Calculated properties

Task: estimate the PBEsol on r2SCAN+rVV10 geometries result for perovskite SrTiO3 with 1 Ca for Sr and 1 Zr for Ti in 8 formula units (one quasi-random cell, stress-free, space group P1, pseudocubic axes a ≤ b ≤ c) (remark: not checked against measurements).
Answer: mean Ti Born charge Z* parallel to a 6.66 e, mean Ti BEC along b 6.73 e, average c-axis Born charge of titanium 6.51 e, mean Zr Born charge Z* parallel to a 6.54 e, mean Zr BEC along b 6.59 e and average c-axis Born charge of zirconium 6.47 e

Q: What does PBEsol on r2SCAN+rVV10 geometries give for Pb-alloyed BaTiO3 perovskite with 6 Pb on the Ba sublattice per 8 formula units (one special quasirandom structure relaxed to zero stress, space group P4mm, pseudocubic a ≤ b ≤ c) (remark: not checked against measurements)?
A: The mean Ti Born charge Z* parallel to a is 6.36 e, the mean Ti BEC along b is 6.36 e, the average c-axis Born charge of titanium is 5.20 e, the mean O Born charge Z* parallel to a is -3.28 e, the mean O BEC along b is -3.28 e and the average c-axis Born charge of oxygen is -2.86 e.

Task: estimate the PBEsol on r2SCAN+rVV10 geometries result for Ruddlesden-Popper Sr5Ti4O13 with 2 Sr replaced by La and 2 Ti replaced by Sc per 2 formula units (most stable configuration found, zero-stress relaxation, SG P-1, axes a ≤ b as in the ideal Ruddlesden-Popper cell) (remark: not checked against measurements).
Answer: mean Ti Born charge Z* parallel to a 6.64 e, mean Ti BEC along b 6.60 e, average c-axis Born charge of titanium 5.90 e, mean Sc Born charge Z* parallel to a 4.66 e, mean Sc BEC along b 4.65 e and average c-axis Born charge of scandium 4.50 e

Q: What does PBEsol on r2SCAN+rVV10 geometries give for perovskite CaTiO3 with 1 Ba for Ca and 1 Hf for Ti in 8 formula units (one quasi-random cell, stress-free, space group P1, pseudocubic axes a ≤ b ≤ c) (remark: not checked against measurements)?
A: The mean Ti Born charge Z* parallel to a is 6.56 e, the mean Ti BEC along b is 6.05 e, the average c-axis Born charge of titanium is 5.82 e, the mean Hf Born charge Z* parallel to a is 6.15 e, the mean Hf BEC along b is 6.25 e and the average c-axis Born charge of hafnium is 6.15 e.

Q: What does PBEsol on r2SCAN+rVV10 geometries give for Ba-alloyed SrTiO3 perovskite with 4 Ba on the Sr sublattice per 8 formula units (one quasi-random cell, (111) film at 0% biaxial strain, space group Cc, pseudocubic axes a ≤ b ≤ c) (remark: not checked against measurements; for one orientation of the dopants)?
A: The mean Ti Born charge Z* parallel to a is 6.73 e, the mean Ti BEC along b is 6.65 e, the average c-axis Born charge of titanium is 6.65 e, the mean O Born charge Z* parallel to a is -3.13 e, the mean O BEC along b is -3.11 e and the average c-axis Born charge of oxygen is -3.11 e.